We ran transition-state theory on RPBE with PBEsol's prefactor on a single Rh adatom at a B step (with a triangular microfacet) of Ru(0001) (remark: the same calculation in r2SCAN+rVV10 missed its lab check on barriers; the prefactor is assumed, and may be tenfold off) and found that its per-path rate constant for interlayer exchange down the step at 400 °C is 1.1e+07 s⁻¹. We ran transition-state theory on PBEsol on an isolated Mo atom adsorbed at the B-type ledge of Pd(111) (triangular microfacet geometry) (remark: the same calculation in r2SCAN+rVV10 missed its lab check on barriers; the adatom is metastable, as it's lower once it enters or rearranges the surface; a lower route may have been missed; the program warned about an electronic state; functionals disagree on its spin; the prefactor is assumed, and may be tenfold off; only a scale, as the barrier is under 3 kT) and found that its per-path rate constant for interlayer exchange down the step at 400 °C is 3.8e+11 s⁻¹. We ran transition-state theory on r²SCAN+rVV10 on a single W adatom at an A step (with a square microfacet) of Ag(111) (remark: this method missed its lab check on barriers; the adatom is metastable, as it's lower once it enters or rearranges the surface; the prefactor is assumed, and may be tenfold off; only a scale, as the barrier is under 3 kT) and found that its per-path rate constant for interlayer exchange down the step at 100 °C is 6.6e+10 s⁻¹, its per-path rate constant for interlayer exchange down the step at 250 °C is 1.5e+11 s⁻¹ and its per-path rate constant for interlayer exchange down the step at 400 °C is 2.3e+11 s⁻¹. When a single Pd adatom at a close-packed step of V(110) is calculated with transition-state theory on RPBE with PBEsol's prefactor (remark: the same calculation in r2SCAN+rVV10 missed its lab check on barriers; the program warned about an electronic state; the prefactor is assumed, and may be tenfold off), the per-path rate constant for interlayer exchange down the step at 25 °C is 110000 s⁻¹, the per-path rate constant for interlayer exchange down the step at 100 °C is 3.1e+06 s⁻¹, the per-path rate constant for interlayer exchange down the step at 250 °C is 1.3e+08 s⁻¹ and the per-path rate constant for interlayer exchange down the step at 400 °C is 1.1e+09 s⁻¹.